First-principles data

## cubic Y2O3 (Ia-3), Zr on Y's site next to a vacancy of Y, charge -1, spin 1/2, on the Y site with 6 O at a mean 2.28 Å and the Y site with 6 O at a mean 2.28 Å, about C1 symmetry, nucleus: Y with 6 O at 2.23 to 2.32 Å, 2.3 Å from the atom with the most spin
r2SCAN on HSE06 geometries results
remark: this charge is never the stable one; the isotropic part lacks core polarization
⁸⁹Y isotropic hyperfine coupling constant: 6.85 MHz
⁸⁹Y dipolar hyperfine coupling constant T (A∥ = A<sub>iso</sub> + 2T): -0.44 MHz